Computed values

The (100) surface of Li3Ti3Nb5Co8Si8 (Amm2) (no spin) was studied in DFT-r2SCAN, where its work function equals 3.94 eV.

Within DFT-r2SCAN, the (114) surface of YPd5Hg2 (I4/mmm) is found to have a work function of 4.23 eV.

The (112) surface plane of orthorhombic CuMg2 (#70) was studied in DFT-r2SCAN, where its work function equals 3.78 eV.

Within DFT-r2SCAN, the (11-20) surface plane of hexagonal LiSiB (#187) is found to have a work function of 3.46 eV.

The (11-23) surface plane of rhombohedral Al3MnTa2 (#166) was studied in DFT-r2SCAN, where its work function equals 4.36 eV.

Within DFT-r2SCAN, the (111) surface plane of tetragonal AuPt4Fe5 (#83) is found to have a work function of 4.46 eV.

Within r2SCAN+rVV10, the (001) surface plane of monoclinic Hf2CoTe2 (#12) is found to have a work function of 5.15 eV.

The (101) surface plane of triclinic MoSb2S (#2) was studied in DFT-r2SCAN, where its work function equals 4.52 eV.

Within DFT-r2SCAN, the (0001) surface plane of trigonal Zr2NTe2 (#164) is found to have a work function of 4.89 eV.

The (110) surface of ScVRu2 (Fm-3m) was studied in DFT-r2SCAN, where its work function equals 4.15 eV.

The (0001) surface plane of hexagonal Mo2ScAs2S2 (#194) was studied in DFT-r2SCAN, where its work function equals 5.86 eV.

The (001) surface plane of monoclinic Ga2Hf6Y4N5 (#12) was studied in DFT-r2SCAN, where its work function equals 3.08 eV.

The (10-14) surface plane of rhombohedral NbTaC2 (#166) was studied in DFT-r2SCAN, where its work function equals 3.62 eV.

Within r2SCAN+rVV10, the (001) surface plane of monoclinic TcTi2Zr4HfSe16 (#12) is found to have a work function of 5.62 eV.

Within DFT-r2SCAN, the (01-12) surface of LaB2C (R-3m) is found to have a work function of 2.87 eV.

Within DFT-r2SCAN, the (019) surface of Ru5Si4 (Pnma) is found to have a work function of 4.88 eV.

Within DFT-r2SCAN, the (111) surface plane of tetragonal AlFeCo2 (#123) is found to have a work function of 4.80 eV.

The (10-14) surface plane of rhombohedral Sn3Ac (#166) was studied in DFT-r2SCAN, where its work function equals 3.82 eV.

Within DFT-PBEsol, the (110) surface plane of tetragonal Nb2CoO3 (#123) is found to have a work function of 3.01 eV.

The (010) surface plane of orthorhombic Fe4ZrSi2 (#58) was studied in DFT-r2SCAN, where its work function equals 3.82 eV.

The (111) surface plane of orthorhombic NiB (#63) (spin-restricted) was studied in RPBE, where its work function equals 5.09 eV.

Within DFT-r2SCAN, the (001) surface plane of tetragonal LiNa14 (#136) is found to have a work function of 2.69 eV.

Within DFT-r2SCAN, the (10-12) surface of InTi3N2 (P63/mmc) is found to have a work function of 3.44 eV.

Within DFT-r2SCAN, the (31-4) surface plane of monoclinic RhAcSi3 (#12) is found to have a work function of 3.56 eV.